Task: estimate the LAK ΔSCF on r2SCAN geometries result for an O atom (neighbours Ga at 1.80 Å (which has 4 O), Ga at 1.84 Å (3 O); 2.34 Å from the defect) at an O vacancy (charge 0; the missing O was bonded to 3 Ga; nearest metals Ga at 1.2 Å, Ga at 1.7 Å, Ga at 2.6 Å, Ga at 3.1 Å and Ga at 3.1 Å) in non-crystalline Ga-Zn oxide of metal composition Ga:Zn = 5:1 (remark: not checked against measurements; a learned potential made the glass; includes a lasting rearrangement of the glass).
Answer: ΔBE(O 1s) relative to the O mean in the defect-free film -0.79 eV